Simulation summary

crystal & symmetry & method & largest atomic magnetic moment [μB] & μ0M [T] & energy by which FM order is favored over the best competing order [meV per magnetic atom] \\
\hline
FeGaRh₂O₆ (iron gallium rhodium oxide) & Pc, No. 7 & r2SCAN+U & 3.88 & 0.00 & -88 \\
LaGdCuTiO₆ & Pc, No. 7 & r2SCAN+U & 6.85 & 0.00 & -58 \\
CaYFeO4 & Cmc21 & r2SCAN+U & 3.87 & 0.00 & -205 \\
BaBiFeTiO₆ & Pmc2₁, No. 26 & r2SCAN+U & 3.91 & 0.00 & -70 \\